r2SCAN+rVV10 with HSE06 band edges gives a missing tungsten atom in 3R-tungsten disulfide (remark: further charges may be stable) a unpaired electrons (charge 0) of 0.00, a unpaired electrons (charge -1) of 1, a unpaired electrons (charge -2) of 0.00 and a unpaired electrons (charge -3) of 1.
r2SCAN with HSE06 band edges gives interstitial fluorine in ScAcF₆ (#148) a unpaired electrons (charge +1) of 0.00, a unpaired electrons (charge 0) of 1 and a unpaired electrons (charge -1) of 0.00.
r2SCAN with HSE06 band edges predicts that F on O's site in ScTaO4 (Pnc2) (site 4c at 0.19 0.21 0.29) (remark: further charges may be stable) has a unpaired electrons (charge +1) of 0.00 and a unpaired electrons (charge 0) of 1.
r2SCAN with HSE06 band edges predicts that aluminum on the hafnium site in ordered CaHf₀.₅Zr₀.₅O₃ (#14) (remark: further charges may be stable) has a unpaired electrons (charge +2) of 1, a unpaired electrons (charge 0) of 1 and a unpaired electrons (charge -1) of 0.00.
r2SCAN with HSE06 band edges predicts that N vacancy in BeCN2 (I-4m2) has a unpaired electrons (charge +1) of 0.00, a unpaired electrons (charge 0) of 1, a unpaired electrons (charge -2) of 1 and a unpaired electrons (charge -3) of 0.00.
r2SCAN with HSE06 band edges predicts that chlorine on the oxygen site in W₂Sr₃O₉ (#15) (site 8f at 0.16 0.01 0.41) (remark: further charges may be stable) has a unpaired electrons (charge +1) of 0.00 and a unpaired electrons (charge 0) of 1.
r2SCAN with HSE06 band edges predicts that a missing indium atom in In₂CuAgS₄ (#121) has a unpaired electrons (charge +2) of 1, a unpaired electrons (charge +1) of 0.00, a unpaired electrons (charge -1) of 2 and a unpaired electrons (charge -3) of 0.00.
r2SCAN+rVV10 with HSE06 band edges predicts that nitrogen on the selenium site in K₄GeSe₄ (#218) (site 8e at 0.4 0.4 0.4) has a unpaired electrons (charge +1) of 0.00, a unpaired electrons (charge 0) of 1 and a unpaired electrons (charge -1) of 0.00.
r2SCAN with HSE06 band edges predicts that a calcium antisite on the zirconium site in baghdadite (ZrCa₃Si₂O₉) has a unpaired electrons (charge +1) of 1, a unpaired electrons (charge 0) of 0.00, a unpaired electrons (charge -1) of 1 and a unpaired electrons (charge -2) of 0.00.
r2SCAN+rVV10 with HSE06 band edges gives zirconium on the lanthanum site in InLaGeS₄ (#4) a unpaired electrons (charge +1) of 0.00 and a unpaired electrons (charge 0) of 1.
r2SCAN+rVV10 with HSE06 band edges gives Zr on Sc's site in BaAgScSe3 (P21/m) a unpaired electrons (charge +1) of 0.00 and a unpaired electrons (charge 0) of 1.
r2SCAN with HSE06 band edges predicts that a tin antisite on the sulfur site in SnMg₂S₄ (#62) (site 8d at 0.17 0.5 0.24) has a unpaired electrons (charge +3) of 1, a unpaired electrons (charge +2) of 0.00, a unpaired electrons (charge +1) of 1 and a unpaired electrons (charge 0) of 0.00.
r2SCAN+rVV10 with HSE06 band edges predicts that lithium on the mercury site in Hg₂GeO₄ (#70) has a unpaired electrons (charge +1) of 0.00, a unpaired electrons (charge 0) of 1 and a unpaired electrons (charge -1) of 0.00.
r2SCAN with HSE06 band edges predicts that lithium on the beryllium site in BeNa₂SiO₄ (#14) (remark: further charges may be stable) has a unpaired electrons (charge 0) of 1 and a unpaired electrons (charge -1) of 0.00.
r2SCAN+rVV10 with HSE06 band edges predicts that N on S's site in GeSiS3 (P21/c) (site 4e at 0.22 0.53 0.44) has a unpaired electrons (charge +1) of 0.00, a unpaired electrons (charge 0) of 1 and a unpaired electrons (charge -1) of 0.00.
r2SCAN with HSE06 band edges gives chlorine on the oxygen site in LiC₂O₂ (#12) (site 4h at 0 0.26 0.5) (remark: further charges may be stable) a unpaired electrons (charge +1) of 0.00 and a unpaired electrons (charge 0) of 1.
r2SCAN+rVV10 with HSE06 band edges predicts that Sn on Bi's site in La3Au3Bi4 (I-43d) has a unpaired electrons (charge 0) of 1 and a unpaired electrons (charge -1) of 0.00.
r2SCAN with HSE06 band edges predicts that a missing silicon atom in CdCu₂SiSe₃S (#8) (remark: further charges may be stable) has a unpaired electrons (charge +2) of 0.00, a unpaired electrons (charge +1) of 1, a unpaired electrons (charge 0) of 0.00, a unpaired electrons (charge -2) of 2 and a unpaired electrons (charge -3) of 1.
r2SCAN with HSE06 band edges gives an yttrium antisite on the copper site in CuYOSe (#129) a unpaired electrons (charge +2) of 0.00, a unpaired electrons (charge +1) of 1, a unpaired electrons (charge 0) of 0.00, a unpaired electrons (charge -1) of 1, a unpaired electrons (charge -2) of 0.00 and a unpaired electrons (charge -3) of 1.
r2SCAN with HSE06 band edges predicts that chlorine on the oxygen site in ScNbO₄ (scandium niobate) (#30) (site 4c at 0.19 0.21 0.29) (remark: further charges may be stable) has a unpaired electrons (charge +1) of 0.00 and a unpaired electrons (charge 0) of 1.
r2SCAN+rVV10 with HSE06 band edges predicts that a missing cesium atom in Cs₂Te₂ (#55) (remark: further charges may be stable) has a unpaired electrons (charge 0) of 1 and a unpaired electrons (charge -1) of 0.00.
r2SCAN with HSE06 band edges predicts that manganese on the scandium site in Ga₅Sc₃O₁₂ (#230) (remark: further charges may be stable) has a unpaired electrons (charge +2) of 4, a unpaired electrons (charge +1) of 3, a unpaired electrons (charge 0) of 4 and a unpaired electrons (charge -1) of 5.
r2SCAN with HSE06 band edges gives an interstitial hydrogen atom in Sr₃SbBO₃ (#194) a unpaired electrons (charge +1) of 0.00, a unpaired electrons (charge 0) of 1 and a unpaired electrons (charge -1) of 0.00.
r2SCAN+rVV10 with HSE06 band edges predicts that copper on the magnesium site in zinc-blende magnesium selenide has a unpaired electrons (charge +1) of 2, a unpaired electrons (charge 0) of 1 and a unpaired electrons (charge -1) of 0.00.